First-principles data

* scheelite-type barium tungsten oxide (I4_1/a), substitutional Bi on the Ba site, substituted fraction x = 1/4: HISS computed largest eigenvalue gap in the neighborhood of the Fermi level 4.280 eV, computed E_LUMO − E_HOMO 1.519 eV, net spin magnetic moment per cell 1 μ_B, maximum spin magnetic moment on a single atom 0.258 μ_B
* Ga6InAs4Sb3 (P1), neutral Sb antisite on the As site (site 1 of 4), 28-atom host supercell: r2SCAN computed E_LUMO − E_HOMO 0.189 eV
* Cu2SiS3 (Cmc2_1), (100) facet, film thickness 10.8 Å: LDA ionization energy 5.44 eV
* NbTi2B4 (Immm), neutral Ti vacancy, 35-atom host supercell: HSE06 average DOS within approximately ±0.4 eV of the Fermi level 0.254 states/eV per atom
* AgNaN2O4 (Fdd2), (100) facet, film thickness 5.8 Å: HSE06 (remark: doubtful: the cells may differ in a second way, such as a distortion that only some of them made, so their differences needn't come from the stated change) ionization energy 6.91 eV
* ZrSn2S2Se4 (Cm), sheet, 1 layer: LDA E_vac − E_CBM 5.81 eV
* GaZn2Hf2 (Cmmm), (110) facet, film thickness 12.0 Å: r2SCAN surface energy 2.16 J/m²
* Bi2PtSe (R-3m), (11-20) facet, film thickness 5.9 Å: HISS average DOS within approximately ±0.2 eV of the Fermi level 0.399 states/eV per atom